## Li2Mg2Ga5Al in R3m, rhombohedral
r²SCAN results
spectral bandwidth of optical hyperbolicity: 0.00 eV
chroma in the L*a*b* color space: 4
CIELAB lightness: 85
a*: -2
b* component in CIE L*a*b* color space: -4
lowest plasma energy E_p over electric-field directions: 3.19 eV